Relaxed structures from a DFT study of N on C's site at the Si core of the basal 90° Shockley partial in SiC (P63mc)

They can include metastable forms and reference structures, such as a clean host or a free molecule. Learned potentials proposed many of the starting structures, and made any amorphous part.

The defect in the dipole's cell (C447NSi448, charge +1), relaxed in r2SCAN:
896
Lattice="19.5304 -20.1947 -1.4829 17.7455 20.1947 1.5496 0 0 12.3107" pbc="T T T"
C 7.011 -2.979 -0.084
Si 5.334 -2.253 -0.105
C 19.102 -17.97 -0.037
Si 20.902 -17.345 -0.037
C 20.983 -15.451 -0.012
C 15.688 -15.425 -0.017
Si 17.463 -14.801 -0.01
Si 22.776 -14.827 -0.005
C 17.499 -12.908 0.012
C 22.814 -12.92 0.022
Si 15.736 -12.276 0.013
Si 21.041 -12.287 0.02
Si 26.389 -12.316 0.046
C 10.429 -10.416 0.023
C 15.736 -10.397 0.033
C 21.052 -10.39 0.04
Si 13.963 -9.779 0.033
Si 19.271 -9.76 0.041
C 8.648 -7.951 0.005
Si 10.42 -7.356 0.037
C 31.814 -5.317 0.027
Si 6.935 -4.852 -0.033
Si 28.176 -4.581 0.039
C 33.734 -2.812 -0.012
C 28.166 -2.604 -0.026
Si 31.971 -2.149 -0.022
C 26.399 -10.395 0.053
Si 24.618 -9.749 0.05
C 13.941 -7.9 0.052
C 19.251 -7.863 0.061
C 24.616 -7.83 0.066
C 29.973 -7.821 0.052
Si 15.696 -7.259 0.061
Si 21.021 -7.232 0.067
Si 26.398 -7.182 0.07
C 10.412 -5.508 0.062
C 15.645 -5.375 0.086
C 20.969 -5.339 0.089
C 26.384 -5.256 0.083
Si 12.139 -4.818 0.085
Si 17.391 -4.727 0.092
Si 22.735 -4.694 0.098
C 12.084 -2.934 0.133
C 17.277 -2.835 0.117
C 22.62 -2.8 0.129
Si 15.48 -2.218 0.126
Si 20.787 -2.185 0.122
Si 26.221 -2.068 0.14
C 20.576 -0.303 0.14
Si 18.767 0.324 0.13
Si 10.321 -2.407 0.157
C 15.255 -0.333 0.154
Si 13.427 0.279 0.199
Si 24.042 0.374 0.199
C 25.839 -0.22 0.303
C 9.897 -0.573 0.453
C 8.309 -0.558 1.1
C 29.62 -0.197 1.298
C 4.437 -2.875 1.446
Si 7.89 -2.391 1.442
Si 2.714 -2.213 1.449
C 2.931 -0.318 1.409
Si 4.76 0.293 1.363
Si 31.412 0.388 1.422
C 4.938 2.184 1.428
Si 6.778 2.768 1.437
Si 18.246 -17.332 1.504
C 23.656 -15.47 1.53
C 18.328 -15.441 1.525
Si 14.833 -14.776 1.526
Si 20.11 -14.812 1.53
C 14.857 -12.895 1.548
Si 13.092 -12.271 1.55
Si 7.767 -7.35 1.538
C 7.78 -5.494 1.521
C 30.998 -2.76 1.526
Si 34.671 -2.185 1.523
Si 29.214 -2.049 1.494
C 34.877 -0.292 1.485
Si 36.684 0.334 1.497
C 31.586 2.273 1.495
Si 33.361 2.883 1.509
Si 28.166 3.021 1.524
C 6.82 4.677 1.494
C 28.179 4.866 1.539
Si 29.949 5.451 1.537
Si 10.43 10.436 1.544
C 15.801 12.31 1.53
C 21.1 12.284 1.533
Si 17.587 12.931 1.527
Si 22.872 12.887 1.534
Si 12.245 12.972 1.529
C 17.645 14.824 1.505
C 22.909 14.764 1.51
Si 14.104 15.484 1.502
Si 19.437 15.452 1.499
C 19.555 17.349 1.468
Si 17.813 17.996 1.468
C 20.151 -12.913 1.554
C 25.488 -12.944 1.577
Si 18.383 -12.283 1.555
Si 23.712 -12.296 1.567
C 13.088 -10.406 1.567
C 18.388 -10.394 1.575
C 23.725 -10.388 1.584
Si 11.313 -9.806 1.565
Si 16.613 -9.765 1.576
Si 21.941 -9.755 1.584
Si 27.291 -9.749 1.596
C 11.302 -7.945 1.577
C 16.588 -7.875 1.597
C 21.928 -7.85 1.603
C 27.296 -7.818 1.603
Si 13.054 -7.297 1.593
Si 18.351 -7.243 1.603
Si 23.705 -7.211 1.609
Si 29.079 -7.173 1.591
C 13.019 -5.424 1.62
C 18.295 -5.355 1.626
C 23.666 -5.31 1.629
C 29.092 -5.233 1.576
Si 9.543 -4.917 1.602
Si 14.752 -4.752 1.63
Si 20.052 -4.714 1.633
Si 30.926 -4.662 1.563
Si 25.443 -4.647 1.635
C 10.51 2.086 1.649
C 21.248 2.23 1.647
C 26.43 2.389 1.637
Si 12.304 2.769 1.648
Si 17.699 2.838 1.641
Si 22.984 2.879 1.646
C 12.237 4.673 1.605
C 17.615 4.727 1.612
C 22.921 4.761 1.61
Si 8.627 5.286 1.561
Si 14.02 5.331 1.604
Si 19.378 5.366 1.608
Si 24.663 5.433 1.596
C 8.636 7.221 1.556
C 13.992 7.24 1.579
C 19.339 7.258 1.583
C 24.643 7.301 1.577
C 29.954 7.319 1.558
Si 12.204 7.863 1.57
Si 17.558 7.88 1.579
Si 22.869 7.896 1.579
Si 28.18 7.922 1.562
C 12.206 9.779 1.551
C 17.551 9.771 1.557
C 22.857 9.767 1.562
Si 15.777 10.407 1.551
Si 21.089 10.397 1.556
Si 26.398 10.381 1.565
C 9.558 -3.087 1.667
C 14.652 -2.859 1.663
C 19.934 -2.821 1.658
C 25.353 -2.746 1.669
Si 12.867 -2.26 1.682
Si 18.123 -2.201 1.657
Si 23.483 -2.154 1.672
C 17.92 -0.316 1.671
C 23.218 -0.278 1.722
Si 16.105 0.31 1.683
Si 21.415 0.341 1.684
C 15.938 2.202 1.651
C 12.578 -0.377 1.765
Si 10.705 0.186 1.893
Si 26.621 0.547 1.886
Si 7.493 0.207 2.746
Si 28.831 0.549 2.803
C 5.62 -0.359 2.874
C 19.102 -17.97 3.04
Si 20.902 -17.345 3.04
Si 6.935 -4.852 3.045
C 7.011 -2.979 2.993
Si 5.334 -2.253 2.973
C 32.235 -0.263 2.975
Si 2.074 0.321 2.957
Si 34.037 0.351 3.019
C 7.685 2.106 2.967
C 2.24 2.213 2.98
C 34.205 2.239 3.046
C 29.009 2.392 3.04
Si 4.056 2.826 2.975
Si 30.768 2.944 3.042
Si 5.93 5.332 3.034
C 14.976 14.841 3.044
C 20.29 14.807 3.044
Si 22.071 15.422 3.04
Si 16.781 15.465 3.039
C 16.894 17.363 3.012
C 20.983 -15.451 3.065
C 15.689 -15.425 3.061
Si 17.463 -14.801 3.067
Si 22.776 -14.827 3.073
C 17.499 -12.908 3.09
C 22.814 -12.921 3.1
Si 15.736 -12.276 3.091
Si 21.041 -12.287 3.098
Si 26.389 -12.316 3.124
C 10.429 -10.416 3.101
C 15.736 -10.397 3.11
C 21.052 -10.39 3.118
C 26.399 -10.395 3.13
Si 13.963 -9.778 3.11
Si 19.271 -9.76 3.119
Si 24.618 -9.749 3.128
C 8.648 -7.951 3.083
C 13.941 -7.9 3.129
C 19.251 -7.863 3.139
C 24.616 -7.83 3.144
C 29.973 -7.823 3.13
Si 10.42 -7.356 3.115
Si 15.696 -7.259 3.139
Si 21.021 -7.231 3.145
Si 26.398 -7.18 3.145
C 10.412 -5.508 3.139
C 31.812 -5.316 3.105
Si 28.178 -4.577 3.115
C 33.735 -2.812 3.068
C 28.168 -2.602 3.078
Si 31.971 -2.148 3.052
Si 9.544 2.692 3.139
C 9.528 4.627 3.119
C 14.935 4.711 3.149
C 25.546 4.832 3.135
C 30.812 4.815 3.07
Si 11.32 5.296 3.134
Si 16.709 5.354 3.145
Si 22.029 5.384 3.145
Si 27.301 5.467 3.09
C 11.31 7.221 3.111
C 16.671 7.252 3.121
C 21.996 7.268 3.121
C 27.295 7.325 3.099
Si 9.531 7.864 3.095
Si 14.885 7.872 3.115
Si 20.219 7.884 3.119
Si 25.52 7.914 3.112
C 9.537 9.79 3.084
C 14.882 9.773 3.093
C 20.208 9.768 3.098
C 25.512 9.773 3.105
Si 13.106 10.415 3.087
Si 18.439 10.404 3.092
Si 23.738 10.387 3.098
C 13.127 12.329 3.07
C 18.458 12.3 3.069
C 23.74 12.259 3.079
Si 14.922 12.943 3.065
Si 20.236 12.918 3.068
C 15.645 -5.375 3.164
C 20.969 -5.339 3.167
C 26.384 -5.256 3.16
Si 12.139 -4.818 3.163
Si 17.391 -4.727 3.17
Si 22.735 -4.693 3.175
C 12.084 -2.934 3.211
C 17.278 -2.835 3.194
C 22.622 -2.799 3.205
Si 10.32 -2.407 3.235
Si 15.48 -2.218 3.204
Si 20.79 -2.186 3.199
Si 26.223 -2.073 3.212
C 15.255 -0.333 3.231
C 20.575 -0.303 3.218
Si 18.767 0.324 3.208
C 13.245 2.171 3.2
C 18.605 2.216 3.184
C 23.866 2.26 3.191
Si 15.019 2.818 3.185
Si 20.355 2.853 3.181
Si 25.568 2.973 3.174
C 20.276 4.738 3.151
Si 13.427 0.279 3.277
Si 24.043 0.373 3.274
C 25.839 -0.221 3.379
C 9.897 -0.573 3.531
C 8.309 -0.558 4.177
C 29.62 -0.195 4.379
Si 4.76 0.293 4.441
C 4.437 -2.875 4.524
Si 7.89 -2.391 4.519
Si 2.714 -2.213 4.526
C 2.931 -0.318 4.487
Si 31.412 0.389 4.499
C 4.938 2.184 4.505
Si 6.778 2.768 4.515
C 19.554 17.349 4.545
Si 17.812 17.996 4.545
C 18.005 19.892 4.518
Si 18.246 -17.332 4.582
C 23.657 -15.47 4.608
C 18.328 -15.441 4.603
Si 14.833 -14.776 4.604
Si 20.11 -14.812 4.608
C 14.856 -12.895 4.626
C 20.151 -12.913 4.632
Si 13.092 -12.271 4.628
Si 18.382 -12.283 4.633
Si 23.712 -12.296 4.645
C 13.088 -10.406 4.645
Si 11.313 -9.806 4.643
Si 7.767 -7.35 4.615
C 7.78 -5.494 4.598
Si 30.927 -4.661 4.64
C 30.999 -2.759 4.607
Si 34.672 -2.184 4.599
Si 29.217 -2.047 4.574
C 34.878 -0.292 4.564
Si 36.685 0.334 4.575
C 31.586 2.274 4.574
Si 33.362 2.883 4.586
Si 28.166 3.021 4.601
C 6.82 4.677 4.571
C 28.179 4.866 4.618
Si 8.627 5.287 4.639
Si 29.949 5.451 4.615
C 8.636 7.221 4.633
C 29.954 7.319 4.636
Si 12.204 7.863 4.648
Si 28.18 7.922 4.639
C 12.206 9.779 4.629
C 17.551 9.771 4.635
C 22.857 9.767 4.64
Si 10.43 10.437 4.622
Si 15.777 10.407 4.629
Si 21.089 10.397 4.633
Si 26.398 10.381 4.643
C 15.8 12.31 4.607
C 21.1 12.284 4.611
Si 17.586 12.931 4.604
Si 22.872 12.887 4.612
Si 12.243 12.973 4.606
C 17.645 14.825 4.582
C 22.909 14.764 4.588
Si 14.102 15.484 4.579
Si 19.437 15.452 4.577
C 25.488 -12.944 4.655
C 18.388 -10.394 4.653
C 23.725 -10.388 4.662
Si 16.613 -9.765 4.654
Si 21.941 -9.755 4.661
Si 27.291 -9.749 4.673
C 11.302 -7.945 4.654
C 16.588 -7.875 4.674
C 21.928 -7.85 4.681
C 27.296 -7.817 4.68
Si 13.054 -7.297 4.67
Si 18.351 -7.243 4.681
Si 23.705 -7.211 4.685
Si 29.079 -7.172 4.668
C 13.019 -5.424 4.698
C 18.296 -5.355 4.704
C 23.666 -5.31 4.707
C 29.092 -5.233 4.657
Si 9.543 -4.917 4.68
Si 14.752 -4.752 4.708
Si 20.053 -4.714 4.71
Si 25.443 -4.647 4.708
C 9.558 -3.087 4.745
C 14.652 -2.859 4.74
C 19.935 -2.821 4.735
Si 18.123 -2.201 4.735
Si 23.484 -2.154 4.747
C 17.92 -0.316 4.749
C 10.51 2.086 4.726
C 15.938 2.202 4.729
C 21.248 2.23 4.724
C 26.43 2.389 4.716
Si 12.304 2.769 4.726
Si 17.699 2.838 4.719
Si 22.984 2.88 4.722
C 12.237 4.673 4.682
C 17.615 4.727 4.689
C 22.921 4.761 4.688
Si 14.02 5.331 4.682
Si 19.378 5.366 4.685
Si 24.663 5.433 4.673
C 13.992 7.24 4.657
C 19.339 7.258 4.661
C 24.643 7.301 4.654
Si 17.558 7.88 4.656
Si 22.869 7.896 4.656
C 25.354 -2.746 4.751
Si 12.867 -2.26 4.76
C 12.578 -0.377 4.843
C 23.218 -0.278 4.799
Si 16.105 0.31 4.761
Si 21.414 0.341 4.76
Si 10.705 0.186 4.97
Si 26.619 0.547 4.957
Si 7.493 0.207 5.824
Si 28.827 0.547 5.879
C 5.62 -0.359 5.951
Si 2.074 0.322 6.034
C 7.685 2.106 6.045
C 19.103 -17.97 6.118
Si 20.902 -17.345 6.118
C 20.983 -15.451 6.143
C 15.688 -15.426 6.139
Si 17.463 -14.801 6.145
Si 6.935 -4.852 6.122
C 7.011 -2.979 6.071
C 33.735 -2.812 6.147
Si 5.334 -2.253 6.051
Si 31.975 -2.147 6.124
C 32.234 -0.263 6.054
Si 34.038 0.351 6.097
C 2.24 2.213 6.057
C 34.205 2.239 6.123
C 29.008 2.389 6.121
Si 4.056 2.826 6.053
Si 30.768 2.943 6.12
C 30.812 4.814 6.148
Si 5.93 5.332 6.112
C 13.127 12.329 6.147
C 18.458 12.3 6.147
Si 14.922 12.943 6.143
Si 20.236 12.918 6.145
C 14.976 14.841 6.122
C 20.29 14.808 6.121
Si 22.071 15.422 6.118
Si 16.781 15.465 6.117
C 16.895 17.363 6.09
Si 22.776 -14.827 6.151
C 17.499 -12.908 6.167
C 22.814 -12.92 6.178
Si 15.736 -12.276 6.168
Si 21.041 -12.287 6.176
Si 26.389 -12.316 6.202
C 10.429 -10.416 6.179
C 15.736 -10.397 6.188
C 21.052 -10.39 6.196
C 26.399 -10.395 6.208
Si 13.963 -9.778 6.188
Si 19.271 -9.76 6.196
Si 24.619 -9.749 6.205
C 8.648 -7.951 6.16
C 13.941 -7.9 6.207
C 19.251 -7.863 6.217
C 24.616 -7.829 6.221
C 29.973 -7.82 6.209
Si 10.42 -7.356 6.193
Si 15.696 -7.259 6.216
Si 21.021 -7.231 6.222
Si 26.398 -7.182 6.221
C 10.412 -5.507 6.217
C 15.645 -5.375 6.242
C 20.97 -5.338 6.245
C 26.384 -5.256 6.238
C 31.814 -5.317 6.182
Si 12.139 -4.818 6.24
Si 17.391 -4.727 6.247
Si 28.176 -4.581 6.191
C 28.167 -2.605 6.184
Si 9.544 2.692 6.217
C 9.528 4.627 6.196
C 14.935 4.711 6.227
C 20.276 4.738 6.229
C 25.545 4.832 6.213
Si 11.32 5.296 6.211
Si 16.709 5.354 6.223
Si 22.029 5.383 6.223
Si 27.3 5.468 6.167
C 11.31 7.221 6.189
C 16.671 7.253 6.199
C 21.996 7.268 6.199
C 27.295 7.326 6.176
Si 9.531 7.864 6.173
Si 14.885 7.872 6.193
Si 20.219 7.884 6.196
Si 25.52 7.914 6.189
C 9.537 9.791 6.162
C 14.882 9.773 6.171
C 20.208 9.768 6.176
C 25.511 9.773 6.183
Si 13.106 10.415 6.165
Si 18.439 10.404 6.17
Si 23.738 10.387 6.176
C 23.74 12.259 6.156
Si 22.737 -4.694 6.251
C 12.084 -2.934 6.289
C 17.277 -2.835 6.272
C 22.623 -2.799 6.282
Si 10.32 -2.407 6.312
Si 15.48 -2.218 6.281
Si 20.788 -2.185 6.276
Si 26.224 -2.067 6.286
C 15.255 -0.333 6.309
C 20.576 -0.303 6.296
Si 18.767 0.324 6.286
Si 24.041 0.374 6.349
C 13.245 2.171 6.278
C 18.605 2.216 6.262
C 23.866 2.261 6.268
Si 15.019 2.819 6.262
Si 20.355 2.853 6.258
Si 25.567 2.974 6.251
Si 13.427 0.279 6.355
C 25.838 -0.219 6.455
C 9.897 -0.573 6.608
C 8.309 -0.558 7.255
C 29.616 -0.207 7.464
Si 4.76 0.293 7.518
C 4.437 -2.875 7.602
Si 7.89 -2.391 7.597
Si 2.714 -2.213 7.604
Si 29.246 -2.053 7.633
C 2.931 -0.318 7.564
C 34.879 -0.292 7.641
Si 31.416 0.387 7.581
C 4.938 2.184 7.583
Si 6.778 2.768 7.593
C 6.82 4.677 7.649
C 19.554 17.349 7.623
Si 17.813 17.996 7.623
C 18.006 19.892 7.596
Si 18.246 -17.332 7.659
C 23.657 -15.47 7.686
C 18.327 -15.442 7.68
Si 14.833 -14.776 7.681
Si 20.11 -14.812 7.686
C 14.856 -12.895 7.704
C 20.151 -12.913 7.71
C 25.488 -12.944 7.733
Si 13.091 -12.271 7.705
Si 18.382 -12.283 7.71
Si 23.712 -12.295 7.723
C 13.088 -10.406 7.723
C 18.388 -10.394 7.731
C 23.726 -10.387 7.74
Si 11.313 -9.806 7.721
Si 16.613 -9.765 7.731
Si 21.942 -9.755 7.739
C 11.302 -7.945 7.732
Si 7.767 -7.35 7.693
Si 13.054 -7.297 7.748
Si 29.081 -7.178 7.747
C 7.78 -5.494 7.676
C 29.094 -5.222 7.736
Si 30.936 -4.667 7.718
C 31.001 -2.765 7.689
Si 34.674 -2.184 7.678
Si 36.686 0.334 7.653
C 31.584 2.271 7.652
Si 33.362 2.882 7.664
Si 28.165 3.024 7.678
C 28.178 4.868 7.695
Si 8.627 5.287 7.717
Si 29.949 5.452 7.692
C 8.636 7.221 7.711
C 13.991 7.24 7.735
C 19.339 7.258 7.739
C 24.643 7.301 7.732
C 29.954 7.319 7.713
Si 12.204 7.863 7.725
Si 17.558 7.88 7.734
Si 22.869 7.896 7.734
Si 28.18 7.923 7.717
C 12.206 9.78 7.706
C 17.551 9.771 7.712
C 22.857 9.767 7.717
Si 10.43 10.437 7.7
Si 15.777 10.407 7.706
Si 21.089 10.397 7.711
Si 26.397 10.381 7.72
C 15.801 12.31 7.685
C 21.1 12.284 7.689
Si 17.586 12.931 7.682
Si 22.872 12.888 7.69
Si 12.245 12.972 7.684
C 17.645 14.824 7.659
C 22.909 14.764 7.665
Si 14.104 15.484 7.657
Si 19.437 15.452 7.654
Si 27.292 -9.75 7.75
C 16.588 -7.875 7.752
C 21.93 -7.849 7.759
C 27.298 -7.815 7.758
Si 18.351 -7.243 7.759
Si 23.707 -7.21 7.763
C 13.019 -5.424 7.775
C 18.295 -5.355 7.782
C 23.669 -5.307 7.785
Si 9.543 -4.917 7.757
Si 14.752 -4.752 7.785
Si 20.052 -4.714 7.788
Si 25.446 -4.651 7.783
C 9.558 -3.087 7.822
C 14.652 -2.859 7.818
C 19.934 -2.821 7.812
C 25.362 -2.747 7.826
Si 12.867 -2.26 7.838
Si 18.122 -2.201 7.812
Si 23.47 -2.151 7.825
C 17.92 -0.316 7.826
Si 16.104 0.31 7.839
Si 21.412 0.342 7.838
C 10.51 2.086 7.804
C 15.938 2.203 7.806
C 21.249 2.231 7.802
C 26.428 2.392 7.793
Si 12.304 2.769 7.803
Si 17.699 2.838 7.796
Si 22.984 2.88 7.8
C 12.237 4.673 7.76
C 17.615 4.727 7.767
C 22.921 4.761 7.766
Si 14.02 5.331 7.759
Si 19.378 5.366 7.763
Si 24.663 5.434 7.751
C 12.578 -0.377 7.92
C 23.219 -0.277 7.877
Si 10.705 0.186 8.048
Si 26.622 0.552 8.027
Si 7.493 0.207 8.902
C 5.62 -0.359 9.029
Si 28.826 0.557 8.956
C 7.011 -2.979 9.148
Si 5.334 -2.253 9.128
C 32.237 -0.266 9.131
Si 2.074 0.321 9.112
C 7.685 2.106 9.122
C 2.24 2.213 9.135
Si 4.056 2.826 9.13
C 19.103 -17.97 9.196
Si 20.902 -17.345 9.196
C 20.983 -15.451 9.221
C 15.687 -15.427 9.216
Si 17.462 -14.802 9.223
Si 22.776 -14.827 9.228
C 17.498 -12.909 9.245
Si 15.736 -12.276 9.246
C 8.648 -7.951 9.238
Si 6.935 -4.852 9.2
C 33.738 -2.813 9.224
N 28.242 -2.639 9.241
Si 31.98 -2.148 9.209
Si 34.04 0.351 9.176
C 34.204 2.238 9.201
C 29.008 2.393 9.195
Si 30.768 2.945 9.198
C 30.811 4.815 9.226
Si 5.93 5.332 9.189
Si 27.3 5.468 9.245
C 9.537 9.791 9.239
C 14.882 9.773 9.249
Si 13.106 10.415 9.242
Si 18.439 10.404 9.247
C 13.128 12.329 9.225
C 18.458 12.3 9.225
C 23.74 12.259 9.234
Si 14.923 12.943 9.22
Si 20.236 12.918 9.223
C 14.978 14.84 9.199
C 20.29 14.808 9.199
Si 22.072 15.422 9.195
Si 16.782 15.465 9.194
C 16.896 17.363 9.168
C 22.814 -12.92 9.255
Si 21.041 -12.287 9.253
Si 26.389 -12.316 9.279
C 10.429 -10.416 9.256
C 15.736 -10.397 9.266
C 21.052 -10.39 9.273
C 26.4 -10.394 9.286
Si 13.963 -9.778 9.266
Si 19.271 -9.76 9.274
Si 24.62 -9.747 9.283
C 13.941 -7.9 9.285
C 19.251 -7.863 9.294
C 24.62 -7.823 9.299
C 29.974 -7.823 9.286
Si 10.42 -7.356 9.271
Si 15.696 -7.259 9.294
Si 21.021 -7.231 9.3
Si 26.405 -7.18 9.301
C 10.412 -5.507 9.295
C 15.645 -5.375 9.319
C 20.969 -5.338 9.322
C 31.816 -5.319 9.26
C 26.397 -5.232 9.316
Si 12.139 -4.818 9.318
Si 17.391 -4.727 9.325
Si 22.735 -4.694 9.33
Si 28.196 -4.606 9.272
C 17.277 -2.835 9.35
C 18.605 2.216 9.339
C 23.868 2.26 9.346
Si 9.544 2.692 9.295
Si 15.019 2.819 9.34
Si 20.354 2.854 9.336
Si 25.568 2.976 9.331
C 9.528 4.627 9.274
C 14.935 4.711 9.305
C 20.276 4.738 9.307
C 25.545 4.833 9.291
Si 11.32 5.296 9.289
Si 16.709 5.354 9.301
Si 22.029 5.384 9.301
C 11.31 7.221 9.266
C 16.671 7.252 9.276
C 21.996 7.268 9.277
C 27.295 7.326 9.254
Si 9.531 7.864 9.251
Si 14.885 7.872 9.27
Si 20.219 7.884 9.274
Si 25.52 7.914 9.267
C 20.208 9.768 9.253
C 25.511 9.773 9.261
Si 23.738 10.387 9.253
C 12.084 -2.934 9.366
C 22.619 -2.799 9.36
Si 10.32 -2.407 9.39
Si 15.48 -2.218 9.359
Si 20.785 -2.185 9.354
Si 26.124 -2.056 9.376
C 15.255 -0.333 9.387
C 20.576 -0.303 9.373
Si 13.427 0.279 9.432
Si 18.766 0.325 9.364
Si 24.038 0.376 9.428
C 13.245 2.171 9.355
C 25.854 -0.22 9.535
C 9.897 -0.573 9.686
C 8.309 -0.558 10.333
C 29.603 -0.215 10.522
C 2.931 -0.318 10.642
Si 4.76 0.293 10.596
Si 18.246 -17.332 10.737
C 4.437 -2.875 10.679
Si 7.89 -2.391 10.674
Si 2.714 -2.213 10.682
Si 29.228 -2.059 10.736
C 34.879 -0.292 10.719
Si 36.686 0.334 10.731
Si 31.409 0.383 10.652
C 4.938 2.184 10.661
C 31.582 2.269 10.728
Si 6.778 2.768 10.67
Si 33.36 2.881 10.742
C 6.82 4.677 10.727
C 17.645 14.824 10.737
C 22.909 14.764 10.743
Si 14.107 15.482 10.735
Si 19.437 15.452 10.732
C 19.555 17.349 10.701
Si 17.813 17.996 10.701
C 18.006 19.892 10.674
C 23.657 -15.47 10.763
C 18.327 -15.442 10.758
Si 14.833 -14.776 10.759
Si 20.11 -14.812 10.763
C 14.856 -12.895 10.781
C 20.151 -12.913 10.787
C 25.488 -12.944 10.81
Si 13.092 -12.271 10.783
Si 18.382 -12.283 10.788
Si 23.712 -12.295 10.8
C 13.088 -10.406 10.8
C 18.388 -10.394 10.808
C 23.726 -10.387 10.817
Si 11.313 -9.806 10.798
Si 16.613 -9.765 10.809
Si 21.941 -9.755 10.817
Si 27.291 -9.75 10.828
C 11.302 -7.945 10.81
C 16.588 -7.875 10.829
C 21.929 -7.849 10.836
C 27.298 -7.815 10.836
Si 7.767 -7.35 10.771
Si 13.054 -7.297 10.826
Si 18.351 -7.243 10.836
Si 23.706 -7.211 10.842
Si 29.081 -7.179 10.823
C 7.78 -5.494 10.754
C 29.096 -5.225 10.809
Si 9.543 -4.917 10.835
Si 30.936 -4.666 10.797
C 30.995 -2.764 10.754
Si 34.674 -2.185 10.756
Si 28.166 3.023 10.757
C 12.237 4.673 10.838
C 17.615 4.727 10.845
C 22.921 4.761 10.843
C 28.179 4.867 10.772
Si 8.627 5.286 10.794
Si 14.02 5.331 10.837
Si 19.378 5.366 10.841
Si 24.663 5.434 10.829
Si 29.949 5.452 10.77
C 8.636 7.221 10.789
C 13.992 7.24 10.812
C 19.339 7.258 10.816
C 24.643 7.301 10.81
C 29.954 7.319 10.791
Si 12.204 7.863 10.803
Si 17.558 7.88 10.812
Si 22.869 7.896 10.812
Si 28.18 7.923 10.795
C 12.207 9.779 10.784
C 17.551 9.771 10.79
C 22.857 9.767 10.795
Si 10.431 10.435 10.777
Si 15.777 10.407 10.784
Si 21.089 10.397 10.789
Si 26.397 10.381 10.798
C 15.801 12.31 10.763
C 21.1 12.284 10.766
Si 17.587 12.931 10.76
Si 22.872 12.888 10.767
Si 12.247 12.97 10.762
C 13.019 -5.424 10.853
C 18.295 -5.355 10.859
C 23.668 -5.309 10.861
Si 14.752 -4.752 10.863
Si 20.052 -4.714 10.866
Si 25.443 -4.652 10.871
C 9.558 -3.087 10.9
C 14.652 -2.859 10.896
C 19.933 -2.821 10.89
C 25.351 -2.75 10.909
Si 12.867 -2.26 10.915
Si 18.122 -2.201 10.89
Si 23.466 -2.152 10.906
C 17.92 -0.316 10.904
Si 16.104 0.31 10.917
Si 21.413 0.342 10.916
C 10.51 2.086 10.882
C 15.938 2.203 10.884
C 21.249 2.231 10.88
C 26.429 2.389 10.87
Si 12.304 2.769 10.881
Si 17.699 2.838 10.874
Si 22.984 2.88 10.88
C 12.578 -0.377 10.998
C 23.22 -0.277 10.954
Si 10.705 0.186 11.126
Si 26.624 0.551 11.127
Si 7.493 0.207 11.979
Si 28.829 0.547 12.039
C 5.62 -0.359 12.107
C 32.232 -0.265 12.206
Si 2.074 0.321 12.19
C 7.685 2.106 12.2
C 2.24 2.213 12.213
Si 4.056 2.826 12.208
C 16.896 17.363 12.246
Si 34.037 0.35 12.252
C 34.204 2.238 12.278
C 29.01 2.39 12.271
Si 30.768 2.944 12.275
C 30.812 4.814 12.303
Si 5.93 5.332 12.267
Si 27.3 5.468 12.323
C 11.31 7.221 12.344
C 27.295 7.326 12.332
Si 9.531 7.864 12.328
Si 14.885 7.872 12.348
Si 25.52 7.914 12.345
C 9.537 9.79 12.317
C 14.882 9.773 12.326
C 20.208 9.768 12.331
C 25.511 9.773 12.338
Si 13.106 10.415 12.321
Si 18.439 10.404 12.325
Si 23.738 10.387 12.331
C 13.128 12.329 12.303
C 18.458 12.3 12.302
C 23.74 12.259 12.312
Si 14.923 12.943 12.299
Si 20.236 12.918 12.301
C 14.978 14.84 12.278
C 20.29 14.807 12.277
Si 22.072 15.422 12.273
Si 16.782 15.465 12.273
C 13.245 2.171 12.433
C 18.605 2.216 12.417
C 23.866 2.26 12.424
Si 9.544 2.692 12.372
Si 15.019 2.818 12.418
Si 20.355 2.853 12.414
Si 25.568 2.974 12.409
C 9.528 4.627 12.352
C 14.935 4.711 12.382
C 20.276 4.738 12.384
C 25.545 4.832 12.368
Si 11.32 5.296 12.367
Si 16.709 5.354 12.378
Si 22.029 5.383 12.378
C 16.671 7.252 12.354
C 21.996 7.268 12.354
Si 20.219 7.884 12.352
C 18.006 19.892 13.752
